Simulation summary

Task: estimate the DFT (r2SCAN) result for Ta₄Pt₅Zn [P4/mmm].
Answer: reflectance at a wavelength of 450 nm 55 %, reflectance at a wavelength of 550 nm 60 %, reflectance at a wavelength of 633 nm 62 % and reflectance at a wavelength of 650 nm 62 %

Q: What does r2SCAN+U give for Na₂MnGeO₄ [Pc]?
A: The modulus of elasticity in shear is 26.1 GPa, the E-modulus is 70.0 GPa, the transverse contraction ratio is 0.34, the volumetric mass density is 3.56 g/cc, the bulk modulus is 72.6 GPa and the universal anisotropic index is 0.38.

Task: estimate the DFT (r2SCAN) result for LaIrZn2Al [Imm2].
Answer: Re ε_r at 633 nm wavelength -8.7 and imaginary part of the dielectric function at 633 nm 14

Task: estimate the DFT (r2SCAN) result for KEr(SeO₄)₂ [P3̄] (remark: 4f levels left out).
Answer: theoretical direct gap E_g^dir 4.80 eV

When CsSb (P212121) is measured, the band gap is 0.8 eV.
Task: estimate the hybrid DFT (HSE06) result for beta-CsSb [P21/c].
Answer: theoretical direct gap E_g^dir 1.06 eV, theoretical band gap with SOC 1.02 eV and theoretical smallest direct gap including spin–orbit coupling (SOC) 1.02 eV

Q: What does DFT (r2SCAN) give for Hf₂NbGa [P4/mmm]?
A: The resistivity–mean free path product along the worst axis is 21.8 ×10⁻¹⁶ Ω m².

Q: What does hybrid DFT (HSE06) give for K₂MgRh₂O₆ [R3̄]?
A: The theoretical electronic band gap is 1.21 eV.

Q: What does r2SCAN+rVV10 shifted to the HSE06 gap give for anti-K2NiF4-type K₄OBr₂?
A: The theoretical E_onset − E_g is 0.49 eV, the photon energy at which the direct absorption coefficient reaches 10 μm⁻¹ is 5.87 eV, the α_dir(589 nm) is 0.00 per μm and the ideal solar conversion efficiency of a 0.5 micron thick PV cell without phonon-assisted absorption is 11.5 %.